First-principles data

Al2As3In (space group Pmn2_1, orthorhombic), (1 0 0) surface plane, slab thickness = 6.2 Å by r2SCAN meta-GGA → specific surface energy 0.8 J/m2
AgCaLaTe3 (space group P2_1/m, monoclinic), (0 1 0) surface plane, slab thickness = 6.5 Å by r2SCAN meta-GGA → specific surface energy 0.7 J/m2
GaTeY2 (space group R-3m, rhombohedral), (11-20) surface plane, slab thickness = 10.1 Å by HSE06 hybrid DFT (remark: doubtful: it includes the strain energy of another functional's geometry) → specific surface energy 1.1 J/m2
Cu2IrMg3 (space group P-3m1, trigonal), (10-10) surface plane, slab thickness = 7.6 Å by HSE06 hybrid DFT (remark: doubtful: it includes the strain energy of another functional's geometry) → specific surface energy 1.4 J/m2
Ca2HfO4 (space group Pbam), (100) surface, 14.2 Å film by DFT-LDA (remark: doubtful: it includes the strain energy of another functional's geometry) → specific surface energy 1.6 J/m2
Hf3Pd2Zr (space group P4mm, tetragonal), (1 1 0) surface plane, slab thickness = 4.6 Å by r2SCAN meta-GGA → specific surface energy 1.9 J/m2
Ag2Se8Sn3 (space group C2/m, monoclinic), (1 0 0) surface plane, slab thickness = 12.5 Å by HISS (remark: doubtful: it includes the strain energy of another functional's geometry) → specific surface energy 0.0 J/m2
BaO2Zn (space group Pna2_1, orthorhombic), (1 0 0) surface plane, slab thickness = 6.3 Å by HSE06 hybrid DFT → specific surface energy 0.4 J/m2
Cu4Mg5Zn (space group P4/mmm, tetragonal), (1 0 1) surface plane, slab thickness = 9.2 Å by MACE-MPA-0 (machine-learned potential) → specific surface energy 1.0 J/m2
HfNbNiSi2 (space group C2/m, monoclinic), (0 1 0) surface plane, slab thickness = 7.6 Å by r2SCAN meta-GGA → specific surface energy 2.5 J/m2
PbHfO3 (space group C2/m), (110) surface, 14.9 Å film by r²SCAN+rVV10 (remark: doubtful: it includes the strain energy of another functional's geometry) → specific surface energy 0.8 J/m2
MgPb4Se5 (space group C2/m), (100) surface, 6.1 Å film by HSE06 hybrid DFT → specific surface energy 0.3 J/m2
Ba2O2S2Si (space group P2_1/m, monoclinic), (0 1 0) surface plane, slab thickness = 15.1 Å by DFT-LDA (remark: doubtful: it includes the strain energy of another functional's geometry) → specific surface energy 0.6 J/m2
MgSe2TeZn2 (space group Imm2, orthorhombic), (1 0 0) surface plane, slab thickness = 6.2 Å by r2SCAN meta-GGA → specific surface energy 0.4 J/m2
AuRb3Sn4 (space group Pmmn, orthorhombic), (0 0 1) surface plane, slab thickness = 13.1 Å by DFT-LDA (remark: doubtful: it includes the strain energy of another functional's geometry) → specific surface energy 0.5 J/m2
Al5Ga (space group P-6m2, hexagonal), (11-20) surface plane, slab thickness = 5.7 Å by HISS+SOC (remark: doubtful: it includes the strain energy of another functional's geometry) → specific surface energy 0.9 J/m2
AlRu3Ta4 (space group P4/mmm, tetragonal), (1 1 0) surface plane, slab thickness = 10.6 Å by HSE06 hybrid DFT (remark: doubtful: it includes the strain energy of another functional's geometry) → specific surface energy 2.1 J/m2
V2Pd3 (space group Cmcm), (001) surface, 8.7 Å film by r2SCAN meta-GGA → specific surface energy 1.7 J/m2
Ge2NbSc2Ta (space group P-4m2, tetragonal), (0 0 1) surface plane, slab thickness = 7.4 Å by vdW-DF-C09 (remark: doubtful: it includes the strain energy of another functional's geometry) → specific surface energy 1.4 J/m2
Cu2HfS2Se (space group C2/m, monoclinic), (0 0 1) surface plane, slab thickness = 19.9 Å by r2SCAN meta-GGA → specific surface energy 0.4 J/m2
F3Ir (space group R-3c, rhombohedral), (11-20) surface plane, slab thickness = 4.9 Å by HISS+SOC (remark: doubtful: it includes the strain energy of another functional's geometry) → specific surface energy 1.3 J/m2
FeMn4Ni5 (space group P4/mmm, tetragonal), (1 1 0) surface plane, slab thickness = 7.7 Å by PET-OMat-S (machine-learned potential) → specific surface energy 1.9 J/m2
Fe2Pt3 (space group Fdd2, orthorhombic), (0 1 0) surface plane, slab thickness = 9.7 Å by r2SCAN meta-GGA (remark: doubtful: it includes the strain energy of another functional's geometry) → specific surface energy 1.9 J/m2
Al5PAsSb3 (space group R3m), (11-20) surface, 8.4 Å film by TPSS (remark: doubtful: it includes the strain energy of another functional's geometry) → specific surface energy 0.5 J/m2